Calculated properties

* Ba3SnTi2O9 in Cmmm: DFT (PBEsol) lowest optical phonon frequency at Γ (imaginary shown as negative) -229.0 cm⁻¹, average ε_∞ 5.787, n_avg (long-wavelength limit, mean over directions) 2.406
* antiperovskite Sr3SnO in Pm-3m, -2% uniaxial deformation along [110]: PET-MAD-S 1.6 (machine-learned potential) lowest optical phonon frequency at Γ (imaginary shown as negative) 87.34 cm⁻¹
* Sr3Si2P4 in C2/c, constrained to the Sr3Si2As4 lattice: DFT (PBEsol) lowest optical phonon frequency at Γ (imaginary shown as negative) 55.01 cm⁻¹
* Al4PN3 in P-43m: DFT (PBE) lowest optical phonon frequency at Γ (imaginary shown as negative) 239.5 cm⁻¹
* ScAl3N4 in P3m1, pressurized to 8 GPa: DFT (PBEsol) lowest optical phonon frequency at Γ (imaginary shown as negative) 116.5 cm⁻¹, average ε_∞ 5.292, n_avg (long-wavelength limit, mean over directions) 2.300, optical birefringence (extraordinary minus ordinary) -0.009
* L12 ScAl3 in Pm-3m, -0.75% biaxial strain in the (001) plane: DFT (PBE) lowest optical phonon frequency at Γ (imaginary shown as negative) 232.4 cm⁻¹
* GaAl2Cl9 in P-3m1: PET-MAD-S 1.6 (machine-learned potential) lowest optical phonon frequency at Γ (imaginary shown as negative) -88.45 cm⁻¹
* tetragonal PbTiO3, biaxially strained by +0.8% in the (001) plane: DFT (PBEsol) lowest optical phonon frequency at Γ (imaginary shown as negative) 77.67 cm⁻¹, average ε_∞ 7.352, n_avg (long-wavelength limit, mean over directions) 2.712, optical birefringence (extraordinary minus ordinary) -0.101 [lab value: unstrained PbTiO3 (P4mm): electronic permittivity = 7 (300 K); unstrained PbTiO3 (tetragonal, P4mm): refractive index = 2.75 (at 589 nm)]
* Sr2ZrSnO6 in I4/m: DFT (PBE) lowest optical phonon frequency at Γ (imaginary shown as negative) -82.39 cm⁻¹
* A15 V3Si in Pm-3n, pressurized to 8 GPa: PET-OMat-S (machine-learned potential) lowest optical phonon frequency at Γ (imaginary shown as negative) 179.8 cm⁻¹
* Cd2SSe in P3m1, +1.5% strain along [0001], no Poisson relaxation: DFT (PBEsol) lowest optical phonon frequency at Γ (imaginary shown as negative) 38.91 cm⁻¹
* AlBNAs in P-6m2: r2SCAN+D3(BJ) lowest optical phonon frequency at Γ (imaginary shown as negative) 65.64 cm⁻¹
* Al2NP in P-6m2: PBE+D3(BJ) (remark: doubtful: it relaxed to a cell whose proportions differ from the given one's by over 8%) lowest optical phonon frequency at Γ (imaginary shown as negative) -279.5 cm⁻¹
* TiAlN2 in P4/mmm: r2SCAN meta-GGA lowest optical phonon frequency at Γ (imaginary shown as negative) 285.9 cm⁻¹
* GaAlAs2 in P3m1: PET-OMAD-S (machine-learned potential) lowest optical phonon frequency at Γ (imaginary shown as negative) 56.36 cm⁻¹
* Pb2SeTe in P4/mmm: DFT (PBEsol) lowest optical phonon frequency at Γ (imaginary shown as negative) -32.37 cm⁻¹
* In3BN4 in P3m1: PET-OMat-S (machine-learned potential) lowest optical phonon frequency at Γ (imaginary shown as negative) -286.6 cm⁻¹
* Ga in Cmce: PET-OMat-S (machine-learned potential) lowest optical phonon frequency at Γ (imaginary shown as negative) 63.19 cm⁻¹
* InGaSSe, freestanding sheet: DFT-LDA lowest optical phonon frequency at Γ (imaginary shown as negative) 52.03 cm⁻¹
* TaTi3Si4 in Pmmm: PET-OMAD-S (machine-learned potential) lowest optical phonon frequency at Γ (imaginary shown as negative) -40.83 cm⁻¹
* AgCuBr2 in P-4m2, constrained to the AgCuCl2 lattice: vdW-DF-cx (remark: doubtful: it relaxed to a cell whose proportions differ from the given one's by over 8%) lowest optical phonon frequency at Γ (imaginary shown as negative) 16.98 cm⁻¹
* GeSnSTe in R3m: DFT (PBE) lowest optical phonon frequency at Γ (imaginary shown as negative) 58.55 cm⁻¹
* tetragonal perovskite SrHfO3: MACE-MPA-0 (machine-learned potential) lowest optical phonon frequency at Γ (imaginary shown as negative) -78.78 cm⁻¹
* Cd2STe in P3m1: PET-OMAD-S (machine-learned potential) lowest optical phonon frequency at Γ (imaginary shown as negative) 27.51 cm⁻¹
* Cd3ZnS3Se in R3m, biaxially strained by +1.6% in the (10-10) plane: PET-OMat-S+D3(BJ) (machine-learned potential) lowest optical phonon frequency at Γ (imaginary shown as negative) 47.72 cm⁻¹
* TiTe2 in Fd-3m: PET-OMAD-S (machine-learned potential) lowest optical phonon frequency at Γ (imaginary shown as negative) 72.79 cm⁻¹
* marcasite-type RuP2, +3% uniaxial deformation along [100]: DFT (PBEsol) lowest optical phonon frequency at Γ (imaginary shown as negative) 185.5 cm⁻¹
* La2SSe2 in P-6m2, biaxially strained by -1% in the (10-10) plane: DFT (PBE) lowest optical phonon frequency at Γ (imaginary shown as negative) -46.62 cm⁻¹, average ε_∞ 5.964, n_avg (long-wavelength limit, mean over directions) 2.442
* Mo4Ag in I4/mmm: SevenNet-l3i5 (machine-learned potential) lowest optical phonon frequency at Γ (imaginary shown as negative) 89.33 cm⁻¹
* Ta3NbCo8 in R3m: PET-OMat-S (machine-learned potential) lowest optical phonon frequency at Γ (imaginary shown as negative) 15.10 cm⁻¹
* In4Sb3P in P-43m: AM05 lowest optical phonon frequency at Γ (imaginary shown as negative) 42.21 cm⁻¹
* NaSbTe2 in R-3m: CHGNet 0.3.0 (machine-learned potential) lowest optical phonon frequency at Γ (imaginary shown as negative) 37.09 cm⁻¹